Calculated properties

Compound	Space group	Theory	Result
Bi3O4F	C2	r2SCAN + spin-orbit coupling	VB spin splitting 1 meV; energy separation of the spin-split conduction bands 28 meV; spin-splitting coefficient αCB 0.27 eV Å
tetragonal CdBeSe2	P-4m2	r2SCAN + spin-orbit coupling	VB spin splitting 0.00 meV; energy separation of the spin-split conduction bands 0.00 meV; spin-splitting coefficient αCB 0.06 eV Å
triclinic C17H15BrN2O3	P-1	r2SCAN + spin-orbit coupling	VB spin splitting 0.00 meV; valence-band spin-splitting constant 0.00 eV Å; energy separation of the spin-split conduction bands 0.00 meV; spin-splitting coefficient αCB 0.00 eV Å
orthorhombic C8H9ClO2	Pnma	r2SCAN + spin-orbit coupling	VB spin splitting 0.00 meV; valence-band spin-splitting constant 0.00 eV Å; energy separation of the spin-split conduction bands 0.00 meV; spin-splitting coefficient αCB 0.00 eV Å
triclinic C13H11CdNO7	P-1	r2SCAN + spin-orbit coupling	VB spin splitting 0.00 meV; valence-band spin-splitting constant 0.00 eV Å; energy separation of the spin-split conduction bands 0.00 meV; spin-splitting coefficient αCB 0.00 eV Å
C10H7N3S2	P21/m	r2SCAN + spin-orbit coupling	VB spin splitting 0.00 meV; valence-band spin-splitting constant 0.00 eV Å; energy separation of the spin-split conduction bands 0.00 meV; spin-splitting coefficient αCB 0.00 eV Å
Li2YScS4	P2/m	r2SCAN + spin-orbit coupling	VB spin splitting 0.00 meV; valence-band spin-splitting constant 0.00 eV Å; energy separation of the spin-split conduction bands 0.00 meV; spin-splitting coefficient αCB 0.00 eV Å
monoclinic Pa2OF8	C2/m	r2SCAN + spin-orbit coupling	VB spin splitting 0.00 meV; valence-band spin-splitting constant 0.00 eV Å; energy separation of the spin-split conduction bands 0.00 meV; spin-splitting coefficient αCB 0.00 eV Å